DFT results

Crystal  System  Theory  Remark  Result
the aqueous oxidation of the Cd-S bond of Cd(OH)(H2O)2-SH (a cluster model of CdS) by H2O2  3 further explicit waters, etchant at 1 mol/L, multistep oxidation  PBE0-D3(BJ)/SMD//B3LYP-D4  this method missed its lab check; includes the metal's uptake of water; the metal may hold too few waters  Gibbs energy change ΔG for forming the prereaction complex from the separated reactants at 25 °C -12.7 kJ mol⁻¹; Gibbs energy of the first transition state relative to the separated reactants (Cd-O forms and Cd-O breaks, 25 °C) 18.0 kJ/mol; ΔG(INT) relative to isolated reactants (bond unbroken, new metal-bound group other than H₂O, T = 25 °C) -4.6 kJ mol⁻¹; G(TS2) − G(separated reactants) at 25 °C (TS2: S–O formation, Cd–S and O–O cleavage, H transfer) 105.1 kJ mol⁻¹; ΔG(separated reactants → product complex) at 25 °C -141.3 kJ mol⁻¹
Si–N bond cleavage in Si(NHSiH3)2(NH2)-NHSiH3 (a silicon nitride cluster model) by HF2⁻ with NH4⁺ in aqueous solution  with 3 extra water molecules treated explicitly, 1 mol L⁻¹ preassembled etchant, via an associative pathway  ωB97M-V/C-PCM//B3LYP-D4  this method missed its lab check  Gibbs energy change ΔG for forming the prereaction complex from the separated reactants at 25 °C 15.4 kJ mol⁻¹; free energy of the Si–F bond-forming transition state TS1 relative to the isolated reactants at 25 °C 45.3 kJ mol⁻¹; ΔG(INT1, adduct) at 25 °C relative to separated reactants -28.0 kJ mol⁻¹; free energy of the hydrogen-transfer transition state TS2 with respect to the isolated reactants at 25 °C 12.1 kJ mol⁻¹; ΔG(IM2) relative to isolated reactants (adduct, T = 25 °C) 10.3 kJ mol⁻¹; free energy of the H-transfer transition state TS3 relative to the isolated reactants at 25 °C 17.4 kJ mol⁻¹
aqueous cleavage of the Si-O bond of Si(OSiH3)2(O⁻)-OSiH3 (a cluster model of SiO2 in an alkali) by OH⁻  3 added explicit waters, c(etchant) = 1 mol/L, along the associative path  LC-ωPBE-D3(BJ)/SMD//B3LYP-D4  this method missed its lab check; continuum solvation is poor at so high a charge  Gibbs energy change ΔG for forming the prereaction complex from the separated reactants at 25 °C 28.7 kJ mol⁻¹; activation free energy ΔG‡ from the isolated reactants to TS1 at 25 °C (H transfer with formation of the Si-O bond) 81.6 kJ mol⁻¹; G(adduct intermediate) − G(separated reactants) at 25 °C 38.8 kJ mol⁻¹; Gibbs free energy of TS2 (Si–O bond cleavage) relative to the separated reactants at 25 °C 52.4 kJ mol⁻¹; ΔG(separated reactants → product complex) at 25 °C -3.0 kJ mol⁻¹
the aqueous cleavage of the Si-C bond of SiF3-CH2Si(OH)3 (a cluster model of SiC or SiCO) by water  3 further explicit waters, in pure water, associative path  r²SCAN-D4/SMD//B3LYP-D4  this method missed its lab check  Gibbs energy change ΔG for forming the prereaction complex from the separated reactants at 25 °C 2.2 kJ mol⁻¹; G(adduct intermediate) − G(separated reactants) at 25 °C 12.5 kJ mol⁻¹; ΔG‡ of TS2 for Si–C cleavage with 2 H transfers at 25 °C, measured from the separated reactants 134.3 kJ mol⁻¹; ΔG(separated reactants → product complex) at 25 °C -80.0 kJ mol⁻¹
acid hydrolysis of the Nb–N bond by aqueous H3O⁺ in the NbO(OH)2-NHNbO(OH)2 cluster model of an oxidized niobium nitride surface  3 extra explicit H2O, [etchant] = 1 M, hydrolysis pathway  ωB97M-V/SMD//B3LYP-D4  this method missed its lab check; includes the metal's uptake of water; the metal may hold too few waters; forms with a further bridge, which can be much lower, were left out  Gibbs energy change ΔG for forming the prereaction complex from the separated reactants at 25 °C -79.8 kJ mol⁻¹; Gibbs free energy of activation for Nb–N bond cleavage at 25 °C relative to the separated reactants -55.4 kJ mol⁻¹; ΔG(separated reactants → product complex) at 25 °C -128.2 kJ mol⁻¹
the aqueous cleavage of the In-N bond of In(OH)2(H2O)-NH2 (a cluster model of InN) by acid hydrolysis with H3O⁺  3 further explicit waters, etchant at 1 mol/L, hydrolysis  ωB97M-V/SMD//B3LYP-D4  this method missed its lab check; includes the metal's uptake of water; the metal may hold too few waters  Gibbs energy change ΔG for forming the prereaction complex from the separated reactants at 25 °C -48.2 kJ mol⁻¹
aqueous H2O2/F⁻ oxidation of the Si-Ge bond in a SiH(OH)2-GeH3 cluster representing SiGe  3 extra waters included explicitly, relative to the preassociated etchant at 1 M, multistep oxidation path  ωB97M-V/SMD//B3LYP-D4  this method missed its lab check  Gibbs energy change ΔG for forming the prereaction complex from the separated reactants at 25 °C 7.7 kJ mol⁻¹; free energy of the Si–F bond-forming transition state TS1 relative to the isolated reactants at 25 °C 31.2 kJ mol⁻¹; ΔG(INT1, adduct) at 25 °C relative to separated reactants 21.7 kJ mol⁻¹; free energy of intermediate 2, with the bond cleaved and a new group on the centre, relative to the isolated reactants at 25 °C -7.8 kJ mol⁻¹; Gibbs energy of the third transition state relative to the separated reactants (Ge-O forms, O-O breaks and 2 H transfers, 25 °C) 43.2 kJ/mol; ΔG(separated reactants → product complex) at 25 °C -466.4 kJ mol⁻¹
the aqueous cleavage of the Ge-S bond of Ge(OH)3-SGeH3 (a cluster model of sulfur-passivated germanium) by HF  3 further explicit waters, etchant at 1 mol/L, associative path  r²SCAN-D4/SMD//B3LYP-D4  this method missed its lab check  Gibbs energy change ΔG for forming the prereaction complex from the separated reactants at 25 °C 13.7 kJ mol⁻¹; activation free energy ΔG‡ from the isolated reactants to TS1 at 25 °C (H transfer with formation of the Ge-F bond) 38.3 kJ mol⁻¹; ΔG(INT1, adduct) at 25 °C relative to separated reactants 16.1 kJ mol⁻¹; free energy of the hydrogen-transfer transition state TS2 with respect to the isolated reactants at 25 °C 55.0 kJ mol⁻¹; ΔG(IM2) relative to isolated reactants (adduct, T = 25 °C) 54.5 kJ mol⁻¹